Simulation summary

TASK gives ordered Mg₀.₅Cd₀.₅GeP₂ (I-4, No. 82) a calculated excess of the least direct gap over the band gap in TASK of 0.21 eV.